DFT (PBEsol) run on GaRh3Sc2 (P-3m1, trigonal) finished: elastic constant C33 = 271.7 GPa, elastic constant C44 = 75.68 GPa, Poisson's ratio (Hill average) = 0.311, longitudinal speed of sound in a polycrystal = 5.622 km/s, transverse speed of sound in a polycrystal = 2.945 km/s, elastic Debye temperature = 397.0 K
vdW-DF2 run on Pb2GeBr6 (P-31m) finished: elastic constant C33 = 17.48 GPa, elastic constant C44 = 5.64 GPa, Poisson's ratio (Hill average) = 0.305
DFT (PBEsol) run on Sr2Pt4Si3 (I-4m2) finished: elastic constant C33 = 195.4 GPa, elastic constant C44 = 49.77 GPa, Poisson's ratio (Hill average) = 0.340, longitudinal speed of sound in a polycrystal = 4.221 km/s, transverse speed of sound in a polycrystal = 2.080 km/s, elastic Debye temperature = 260.3 K
hybrid DFT (HSE06) run on Ir9ZrHf2 (P4/mmm, tetragonal) finished: elastic constant C33 = 487.1 GPa, elastic constant C44 = 239.4 GPa, Poisson's ratio (Hill average) = 0.243
DFT (PBEsol) run on Zn3S2Te (P63mc, hexagonal) finished: elastic constant C33 = 126.1 GPa, elastic constant C44 = 24.48 GPa, Poisson's ratio (Hill average) = 0.302, longitudinal speed of sound in a polycrystal = 4.622 km/s, transverse speed of sound in a polycrystal = 2.460 km/s, elastic Debye temperature = 292.3 K
DFT (PBEsol) run on MgHf4InN2 (P-6m2) finished: elastic constant C33 = 211.7 GPa, elastic constant C44 = 82.13 GPa, Poisson's ratio (Hill average) = 0.242, longitudinal speed of sound in a polycrystal = 4.751 km/s, transverse speed of sound in a polycrystal = 2.773 km/s, elastic Debye temperature = 358.4 K
DFT (PBEsol) run on LaRhPF (P4/nmm) finished: elastic constant C33 = 191.2 GPa, elastic constant C44 = 77.35 GPa, Poisson's ratio (Hill average) = 0.267, longitudinal speed of sound in a polycrystal = 5.647 km/s, transverse speed of sound in a polycrystal = 3.183 km/s, elastic Debye temperature = 414.7 K
DFT (PBEsol) run on Al3CuRu2 (P4/mmm, tetragonal) finished: elastic constant C33 = 316.3 GPa, elastic constant C44 = 106.8 GPa, Poisson's ratio (Hill average) = 0.261, longitudinal speed of sound in a polycrystal = 6.600 km/s, transverse speed of sound in a polycrystal = 3.752 km/s, elastic Debye temperature = 526.5 K
hybrid DFT (HSE06) run on VTi7C4 (R3m, rhombohedral) finished: elastic constant C33 = 323.3 GPa, elastic constant C44 = 60.11 GPa, Poisson's ratio (Hill average) = 0.297
DFT (r2SCAN) run on AgLi2AsS4 (I-42m, tetragonal) finished: elastic constant C33 = 43.16 GPa, elastic constant C44 = 18.25 GPa, Poisson's ratio (Hill average) = 0.336, longitudinal speed of sound in a polycrystal = 4.286 km/s, transverse speed of sound in a polycrystal = 2.128 km/s, elastic Debye temperature = 257.8 K
DFT (PBEsol) run on GaCoRhNb (I-4m2, tetragonal) finished: elastic constant C33 = 335.4 GPa, elastic constant C44 = 79.42 GPa, Poisson's ratio (Hill average) = 0.361
DFT (PBEsol) run on Mg4Ca8Sr (I4/mmm, tetragonal) finished: elastic constant C33 = 35.34 GPa, elastic constant C44 = 8.68 GPa, Poisson's ratio (Hill average) = 0.305